Calculated properties

At the DFT (r2SCAN) level, Fe7O8 (R3m) shows a density of 5.74 g/cm³, an energy above competing phases of 166 meV/atom, a cohesive energy of 5.06 eV/atom and a states at Fermi level of 0.52 per eV per atom. Experimentally, YAgTe2 (P-421m) has a density of 6.45 g/cm³ (tetragonal, AgGdTe2 type, X-ray). According to DFT (r2SCAN), YAgTe$_{2}$ (P$\bar{4}$2$_{1}$m, no. 113) has a density of 6.27 g/cm³, an energy above competing phases of 5 meV/atom and a cohesive energy of 3.98 eV/atom. According to r2SCAN+rVV10, LuGeSe$_{3}$ (P$\bar{3}$1m, no. 162) has a density of 6.10 g/cm³, an energy above competing phases of 18 meV/atom and a cohesive energy of 4.52 eV/atom. According to DFT (r2SCAN), MgCu6Zn5 (C2/m) has a density of 7.92 g/cm³, an energy above competing phases of 31 meV/atom, a cohesive energy of 2.80 eV/atom and a states at Fermi level of 0.23 per eV per atom. At the r2SCAN+U level, Y5Mo2O12 (C2) shows a density of 5.48 g/cm³ and an energy above competing phases of -6 meV/atom. At the r2SCAN+rVV10 level, Mg$_{3}$ZnPo$_{4}$ (P$\bar{4}$3m, no. 215) shows a density of 5.77 g/cm³, an energy above competing phases of 14 meV/atom and a cohesive energy of 2.72 eV/atom. According to DFT (r2SCAN), Cu4ZnSn (F-43m) has a density of 8.83 g/cm³, a cohesive energy of 3.36 eV/atom and a states at Fermi level of 0.20 per eV per atom. At the r2SCAN+rVV10 level, Hg$_{3}$As$_{2}$Se$_{6}$ (I$\bar{4}$3m, no. 217) shows a density of 6.16 g/cm³, an energy above competing phases of 23 meV/atom and a cohesive energy of 2.41 eV/atom. At the DFT (r2SCAN) level, LuHfCN (P4/mmm, no. 123) shows a density of 12.29 g/cm³, an energy above competing phases of 67 meV/atom, a cohesive energy of 7.28 eV/atom and a states at Fermi level of 0.06 per eV per atom. At the DFT (r2SCAN) level, Na$_{5}$As$_{3}$ (P4/mmm, no. 123) shows a density of 3.30 g/cm³, an energy above competing phases of 191 meV/atom, a cohesive energy of 2.10 eV/atom and a states at Fermi level of 0.42 per eV per atom. According to DFT (r2SCAN), Tl2GaGe2Si2BO12 (I41) has a density of 5.07 g/cm³, an energy above competing phases of 15 meV/atom and a cohesive energy of 5.39 eV/atom. At the r2SCAN+rVV10 level, Sm$_{12}$Ni$_{27}$Sb$_{20}$ (P$\bar{6}$, no. 174) shows a density of 8.71 g/cm³, an energy above competing phases of 20 meV/atom and a states at Fermi level of 0.56 per eV per atom. According to DFT (r2SCAN), indium(III) tungstate (Pm, no. 6) has a density of 4.49 g/cm³, an energy above competing phases of 62 meV/atom and a cohesive energy of 5.81 eV/atom. At the DFT (r2SCAN) level, Nb$_{3}$W (Pmma, no. 51) shows a density of 11.07 g/cm³, an energy above competing phases of 11 meV/atom, a cohesive energy of 6.83 eV/atom and a states at Fermi level of 1.09 per eV per atom. At the DFT (r2SCAN) level, Ti$_{3}$N$_{5}$ (P4/nmm, no. 129) shows a density of 4.07 g/cm³, an energy above competing phases of 103 meV/atom, a cohesive energy of 6.14 eV/atom and a states at Fermi level of 0.35 per eV per atom. At the r2SCAN+rVV10 level, Sc$_{3}$Pd$_{7}$Au$_{2}$ (Cmmm, no. 65) shows a density of 11.14 g/cm³, an energy above competing phases of -8 meV/atom, a cohesive energy of 5.18 eV/atom and a states at Fermi level of 0.15 per eV per atom. According to DFT (r2SCAN), BeAl2SiO6 (Pnma) has a density of 3.88 g/cm³, an energy above competing phases of 80 meV/atom and a cohesive energy of 6.36 eV/atom. According to DFT (r2SCAN), Cu$_{4}$Si$_{2}$SeS$_{5}$ (P1, no. 1) has a density of 4.23 g/cm³, an energy above competing phases of 5 meV/atom and a cohesive energy of 4.04 eV/atom. According to DFT (r2SCAN), PmPt$_{2}$B$_{2}$C (I4/mmm, no. 139) has a density of 11.99 g/cm³, an energy above competing phases of 22 meV/atom and a states at Fermi level of 0.35 per eV per atom. At the r2SCAN+rVV10 level, Ag$_{2}$SeS (P$\bar{4}$m2, no. 115) shows a density of 5.77 g/cm³, an energy above competing phases of 238 meV/atom, a cohesive energy of 2.90 eV/atom and a states at Fermi level of 0.83 per eV per atom. At the DFT (r2SCAN) level, Be$_{5}$Si$_{2}$N$_{6}$ (C2/c, no. 15) shows a density of 3.05 g/cm³, an energy above competing phases of 37 meV/atom and a cohesive energy of 5.68 eV/atom. According to DFT (r2SCAN), BaHfN$_{2}$ (P4/nmm, no. 129) has a density of 7.97 g/cm³, an energy above competing phases of -115 meV/atom and a cohesive energy of 6.07 eV/atom. At the DFT (r2SCAN) level, Cd2In3GaGe2N8 (P1) shows a density of 6.76 g/cm³, an energy above competing phases of 11 meV/atom and a cohesive energy of 3.80 eV/atom. Experimentally, WO3 (P21/c) has a density of 7.29 g/cm³ (298 K) and a cohesive energy of 2439.8 kJ/mol, or 6.3217 eV per atom (atomisation enthalpy at 298 K). According to DFT (r2SCAN), pyrochlore tungstia has a density of 5.73 g/cm³, an energy above competing phases of 50 meV/atom and a cohesive energy of 6.39 eV/atom. As measured, LuAlO3 (Pnma) has a density of 8.3 g/cm³ (perovskite, single crystal, Ce-activated). According to DFT (r2SCAN), LuAP (lutetium orthoaluminate) has a density of 8.37 g/cm³, an energy above competing phases of 8 meV/atom and a cohesive energy of 6.90 eV/atom. According to DFT (r2SCAN), Pd$_{2}$SeS$_{3}$ (P2$_{1}$, no. 4) has a density of 5.14 g/cm³, an energy above competing phases of 10 meV/atom and a cohesive energy of 3.59 eV/atom. At the DFT (r2SCAN) level, TiGe$_{2}$O$_{6}$ (P4$_{2}$/mnm, no. 136) shows a density of 5.50 g/cm³, an energy above competing phases of 34 meV/atom and a cohesive energy of 5.56 eV/atom. At the DFT (r2SCAN) level, Ta3V3C (P4/mmm) shows a density of 11.65 g/cm³, an energy above competing phases of 178 meV/atom, a cohesive energy of 6.69 eV/atom and a states at Fermi level of 0.91 per eV per atom. According to DFT (r2SCAN), Y2Zr3Pt6Sb6 (Cm) has a density of 9.80 g/cm³, an energy above competing phases of 16 meV/atom and a cohesive energy of 5.51 eV/atom. At the DFT (r2SCAN) level, Ta$_{9}$W (Cmmm, no. 65) shows a density of 16.90 g/cm³, an energy above competing phases of 22 meV/atom, a cohesive energy of 7.97 eV/atom and a states at Fermi level of 1.12 per eV per atom. At the DFT (r2SCAN) level, CaLa$_{3}$Rh$_{4}$O$_{14}$ (R$\bar{3}$m, no. 166) shows a density of 6.48 g/cm³, an energy above competing phases of 19 meV/atom, a cohesive energy of 5.54 eV/atom and a states at Fermi level of 0.25 per eV per atom. At the DFT (r2SCAN) level, Ca2CoH6 (Fm-3m) shows a density of 2.84 g/cm³, an energy above competing phases of -27 meV/atom, a cohesive energy of 3.12 eV/atom and a states at Fermi level of 0.11 per eV per atom.